First-principles data

Calculations on the aqueous cleavage of the Si-O bond of Si(OH)3-OH by HF with H3O⁺ (3 further explicit waters, etchant at 1 mol/L, its parts already together, associative path) with ωB97M-V/C-PCM//B3LYP-D4 (remark: this method missed its lab check) yield an activation free energy at 25 °C (largest rise from the reactants or any earlier minimum) of 66.6 kJ/mol and a log10 of the pseudo-first-order Eyring rate constant per bond in s⁻¹ at 25 °C and 1 mol/L preassociated etchant of 1.1.
With transition-state theory on rev-vdW-DF2//r2SCAN+rVV10, we obtain for the reaction Ru(tmm)(CO)3 → Ru(tmm)(CO)2* + CO (Ru(tmm)(CO)3 = tricarbonyl(trimethylenemethane)ruthenium) at a full inhibitor layer of ethanol (bound by EtOH + OH* → C2H5O* + H2O; 5.9 per nm²), less one molecule per cell, on amorphous HfO2 with 6.7 OH per nm² (1.19 nm² cell, gas at 10 Pa) (remark: not checked against measurements; one patch of a glass that a learned potential made; with estimated vibrations) an Arrhenius activation energy for reaction from the adsorbed state (250 °C) of 2.42 eV, a log10 of the surface reaction rate constant relative to the adsorbed state, k in s⁻¹, T = 250 °C of -10.1, a log10 k$_{r}$ (reverse reaction, k$_{r}$ in s⁻¹) at 250 °C of 11.5, an E$_{A}$ (Arrhenius) for volatile product desorption at 250 °C of 0.32 eV, a common logarithm of k$_{des}$ in s⁻¹ for the volatile product at 250 °C of 10.8 and a decadic logarithm of the reaction probability per incident molecule at 250 °C of -24.8.
With HISS, we obtain for a Ga dangling bond (backed by three N) with added Cl near the interface of SiO2 on the polar faces of GaN (0.7 Å into the GaN from interface 1, the Ga face, (0001), of GaN against SiO2) (remark: one site in one model; the site was built around H, so may be tight; a lower structure may be missing; the passivant also bonds to other atoms; not checked against measurements) an energy released on binding a free Cl atom, with the defect in charge state +1 both before and after of 0.58 eV, an energy released on binding a free Cl atom, with the defect in charge state 0 both before and after of 3.74 eV, an E$_{b}$ vs. free Cl atom (E$_{F}$ = E$_{v}$ + E$_{g}$/2 in GaN, > 0 if bound) of 2.28 eV and an energy gain on capture of a neutral Cl atom from vacuum (Fermi level at the GaN conduction-band minimum, positive if exothermic) of 3.74 eV.
Calculations on a surface Ru atom (bonded to 6 Al and 4 Ru, and to Cl of the adsorbate; 0.1 Å above the adsorbate-free surface's top heavy atom; one of 2 alike) beside reacted BCl3 (split into BCl2 (on Ru) and Cl (on Al and Ru)) on bare RuAl(110) (coverage 1.00 per nm²) with PBEsol ΔSCF on r2SCAN+rVV10 geometries (remark: its lab check passed, but had no case like this; its calibration, in a metal, may not carry over; other products may be lower) yield a Ru 3d5/2 core-level binding energy relative to E$_{F}$ (calibrated against one experimental peak) of 278.68 eV.